Computed values

compound & symmetry & system & theory & remark & result \\
\hline
tetragonal (P42/nmc) HfO2 with Nb on 12.5% of the cation sites and N on 6.25% of the anion sites & - & stress-free, one quasi-random Hf28Nb4O60N4 cell & r2SCAN & not checked against measurements & calculated bandgap energy (counting any defect levels) 3.44 eV \\
Cl interstitial in 2:2:1 (In:Ga:Zn) amorphous In-Ga-Zn oxide & - & at a site where it rests at charge -1 as a chloride ion, with Cl bonded to Ga at 2.49 Å, In at 2.67 Å, In at 2.82 Å, In at 2.83 Å, Fermi level at the conduction band minimum, against ½Cl2 & r2SCAN & a learned potential made the glass; not checked against measurements; one site in one model & ΔEf (charge -1) -1.43 eV \\
gaseous CFBr2 & - & name: dibromofluoromethyl radical & r2SCAN-D4//ωB97X-D3(BJ) & - & adiabatic ionization potential 8.03 eV \\
a single Cu adatom on one layer of pseudomorphic Ag on Mo(110) & - & - & PBEsol & the same calculation in r2SCAN+rVV10 missed its lab check on metal adatoms; the clean slab's structure differs between functionals; the added element's arrangement is assumed & Eb of the adatom relative to the free atom (negative = bound) -2.987 eV \\
rhombohedral ZnInGaO4 & R3m, No. 160 & substitutional As impurity at the Zn site (As_Zn), ordered structure, charge state +3, phonon-carrier scattering neglected, defect concentration 1×10²⁰ cm⁻³, directionally averaged & PBEsol (partly with r2SCAN force constants) + T-matrix and Boltzmann transport & the same calculation in r2SCAN missed its lab check on dopants that give free carriers; the defect's scattering is probably a little low; the real, disordered material conducts heat much less well & κ_lat(200 K) 25.4 W/(m·K); κ_lat(400 K) 12.4 W/(m·K); κ_lat(600 K) 8.33 W/(m·K) \\
F/Si(110) at a coverage of one F on every top-layer Si atom & - & etch step (*Si)SiF3 + HF(g) → *SiH + SiF4(g) (HF breaking the last Si-Si back bond; once the site has reacted with 2 F2), simulation cell of 1.25 nm² & HSE06-D3(BJ)//r2SCAN+rVV10 & not checked against measurements & E_ads = E(surface + reactant) − E(surface) − E(reactant) -0.18 eV \\
Cr-doped polar orthorhombic ZrO2 (Pca2₁) with Cr on 6.25% of cation sites and charge-compensating vacancies on 1.56% of O sites & - & at zero stress, single quasirandom Zr30Cr2O63 supercell without domain walls, tensor axes: 1 long axis, 3 along P (P = 0 in fluorite) & HSE06 & not checked against measurements & elastic stiffness constant C44 83 GPa; elastic stiffness constant C55 65 GPa; elastic stiffness constant C66 112 GPa \\
m-HfO2 (-111) slab in vacuum (P21/c, 5 cation layers) & - & O → NH substitution, 4 per 44 Å² on each side & one-shot HSE06 on r2SCAN+rVV10 orbitals and geometries & not checked against measurements; sensitive to the arrangement of H & shift in bulk-based ionization potential from the bare-slab value (averaged over both surfaces) -1.91 eV \\
one Sn atom on free-standing graphene with a divacancy whose 4 rim atoms are replaced by O & - & where it lands & r2SCAN+rVV10 & - & q_Bader(Sn) 1.26 e; Hirshfeld magnetic moment of Sn 0.00 Bohr magnetons; total magnetic moment 0 Bohr magnetons; minimum Sn–O distance 2.04 Å; minimum Sn–C distance 2.21 Å \\
amorphous Ga2O3 & - & O atom (neighbours Ga at 1.82 Å (which has 3 O), Ga at 1.87 Å (5 O), Ga at 1.89 Å (5 O); 3.2 Å from the defect) at an O vacancy (charge +1; the missing O was bonded to 3 Ga; nearest metals Ga at 1.8 Å, Ga at 1.9 Å, Ga at 2.2 Å, Ga at 3.4 Å and Ga at 3.5 Å) & r2SCAN & not checked against measurements; a learned potential made the glass; this form is never the stable one in HSE06 & ¹⁷O isotropic hfcc -48.5 MHz; principal value of A(¹⁷O) with the smallest magnitude -40.4 MHz; intermediate-magnitude principal value of the ¹⁷O hyperfine tensor -40.5 MHz; principal ¹⁷O hyperfine coupling constant of largest magnitude -64.5 MHz \\
an isolated pair of neutral Br and Nb atoms & - & lowest electronic state found & scalar-relativistic r2SCAN & - & highest occupied one-electron energy level at an internuclear separation of 1.3 Å -4.07 eV; highest occupied one-electron energy level at an internuclear separation of 1.4 Å -4.16 eV; highest occupied one-electron energy level at an internuclear separation of 1.5 Å -4.12 eV; highest occupied one-electron energy level at an internuclear separation of 1.6 Å -4.05 eV; highest occupied one-electron energy level at an internuclear separation of 1.8 Å -3.26 eV; highest occupied one-electron energy level at an internuclear separation of 2 Å -3.60 eV \\
W(110) + (2×1)-O(3-fold hollow) at θ = 1/2 & - & reaction Hf(NEtMe)4 → Hf(NEtMe)3* + NEtMe* (Hf(NEtMe)4 = tetrakis(ethylmethylamido)hafnium), A = 1.13 nm² per cell & r2SCAN+rVV10 & crowded by its periodic images & transition-state Bader charge of the reacting W atom 0.57 e; transition-state Bader charge of the reacting Hf atom 2.49 e; transition-state Bader charge of the reacting N atom -1.21 e \\
noncrystalline SiO2 surface with 4.1 OH per 100 Å² & - & etch step (*O)3SiF + HCl(g) + NH3(g) → (*O)2SiClF + *OH + NH3(g) (HCl breaking the Si-O back bond, with NH3 as the proton's relay), central Si with r(Si–F) = 1.58 Å and r(Si–O) = 1.60, 1.61, 1.63 Å before reaction, scissile bond 1.63 Å, A_cell = 1.45 nm² & r2SCAN+rVV10 & one patch of a glass that a learned potential made; one site of one small amorphous model; the reference surface relaxed to a lower form; the surface is metastable, as it has a lower form & highest occupied level of the slab relative to the vacuum level before reaction -8.31 eV; position of the slab's lowest empty level prior to reaction, with the vacuum level set to zero -2.09 eV; top of the slab's occupied states relative to vacuum at the end of the step, with any evolved gas removed -8.42 eV; lowest unoccupied energy level of the slab relative to vacuum after the reaction step and removal of any gaseous product -2.23 eV \\
gaseous (2,4-dimethylpentadienyl)(ethylcyclopentadienyl)ruthenium (Ru(EtCp)(dmpd)) & - & C atom (bonded to 2 H and 2 C), isolated molecular species & HSE06 ΔSCF on r2SCAN+rVV10 geometries & its lab check passed, but lacked some of these elements & binding energy Eb of the carbon 1s level with respect to the vacuum level on a scale anchored to one measured peak 290.52 eV; C 1s chemical shift referenced to the carbon atom bonded to 4 H in the free CH4 molecule -0.32 eV \\
NH2/NH-terminated β-Si3N4(0001) (6.0 NH2 nm⁻², 6.0 NH nm⁻²) & - & band of the symmetric N-H stretch of hydrogen-bonded NH2 bonded to Si (one mode per cell) at the reacting site after the step N-H* + MoF6 → N-MoF5* + HF, in-plane cell area of 1.5 nm² & r2SCAN+rVV10 & not checked against measurements; the product may have lower forms & per-cell infrared absorption intensity for light polarized normal to the surface 3.9 km/mol \\
hexagonal Ti2P & P-62m, No. 189 & - & RPBE//rev-vdW-DF2 & not checked against measurements & heat of formation (from solid Ti and black phosphorus) -1.05 eV/atom \\